(0 1 0) CuAu₃Mg₂ surface (Cmmm), slab thickness = 13.4 Å; MS-B86bl; E_vac − EF 4.2 eV
(1 1 0) NiRuY₂ surface (P4/mmm), slab thickness = 7.1 Å; SevenNet-0 (machine-learned potential); surface formation energy 1.1 J/m^2
TiNiCu2 (P21/m); MS0; mean density of states in a window of roughly ±0.2 eV centred on EF 0.568 states/eV per atom
PdPt₂Ca₂Sr₂ (R3m); LDA (remark: doubtful: it includes the strain energy of another functional's geometry); formation energy from the elements -0.7 eV per atom
CrLaF₆ (Fm-3m), neutral Cr_{La}, 32-atom host supercell; PBEsol+DMFT; largest screened d-shell local moment in the paramagnetic phase 2.976 μB; maximum equal-time d-shell moment 3.041 μB
RuTa₂Sc (Immm); GGA-PBEsol (remark: without LO-TO splitting); maximum zone-center phonon frequency (no LO-TO splitting) 267 cm⁻¹
Al₄Ag₃Ni₅Ti₄ (P-43m); EAM (force field); volume per atom 16 Å³ per atom
Ni₃CuIrTa (R3m); SevenNet-l3i5 (machine-learned potential); Hill-averaged shear modulus GH 62.68 GPa; modulus of elasticity (Hill average) 170.4 GPa; highest Γ-point phonon frequency of the simulation cell 416.2 cm⁻¹; enthalpy of mixing ΔH_mix from the F-43m end members TaIrCu₄ and TaIrNi₄ -6.980 meV atom⁻¹; polycrystalline Poisson's ratio ν (Hill average) 0.360; polycrystalline longitudinal sound velocity 4.564 km/s